DFT results

Calculations on LaCuNiGe2 (space group I-4m2) with r2SCAN yield a DOS within ~0.2 eV of EF of 0.431 states/eV per atom.

Calculations on the (110) surface of Zr2Ni2In (space group Cmmm) (7.5 Å film) with PBEsol yield a DOS within ~0.2 eV of EF of 1.028 states/eV per atom.

Calculations on a two-dimensional (2D) nanosheet of rhombohedral CoO2 (space group R-3m, no. 166) (1-layer-thick film) with r²SCAN+D3(BJ) yield a DOS within ~0.2 eV of EF of 0.639 states/eV per atom, a spin polarization near EF of -99.97 % and a largest local spin magnetic moment μ_spin of 0.708 Bohr magnetons.

With BEEF-vdW, we obtain for monoclinic Hf2IrPd (001) (space group C2/m, no. 12) (19.9 Å slab) a DOS within ~0.2 eV of EF of 0.678 states/eV per atom.

Calculations on tetragonal BaCuSi (100) (space group P4/nmm, no. 129) (6.2 Å slab) with HSE12+SOC yield a DOS within ~0.2 eV of EF of 0.360 states/eV per atom.

Calculations on Heusler MnFe2Al with r²SCAN+rVV10 (remark: not the ground state) yield a DOS within ~0.2 eV of EF of 1.110 states/eV per atom, a mean magnitude of the group velocity on the Fermi surface of 1.884 10⁵ m/s, a spin polarization near EF of -41.84 % and a largest local spin magnetic moment μ_spin of 2.307 Bohr magnetons.

With SOGGA, we obtain for monoclinic LaY5Bi6 (010) (space group C2/m, no. 12) (20.0 Å slab) a DOS within ~0.2 eV of EF of 0.250 states/eV per atom.

Calculations on hR24-WB3 (10-10) (7.5 Å slab) with WC yield a DOS within ~0.2 eV of EF of 0.306 states/eV per atom.

With N12-SX, we obtain for rhombohedral TiMoC2 (space group R-3m, no. 166) a DOS within ~0.2 eV of EF of 0.248 states/eV per atom and a mean magnitude of the group velocity on the Fermi surface of 6.774 10⁵ m/s.

With PBEsol, we obtain for rhombohedral RhCo4 (10-11) (space group R-3m, no. 166) (4.4 Å slab) a DOS within ~0.2 eV of EF of 1.333 states/eV per atom, a spin polarization near EF of -50.59 % and a largest local spin magnetic moment μ_spin of 1.915 Bohr magnetons.

Calculations on ZrMo2Se4Te2 (space group Cm) with HSEsol yield a DOS within ~0.2 eV of EF of 0.356 states/eV per atom.

Calculations on the (010) surface of Ag5Cu4 (space group Fmm2) (11.8 Å film) with HSE06 yield a DOS within ~0.2 eV of EF of 0.261 states/eV per atom.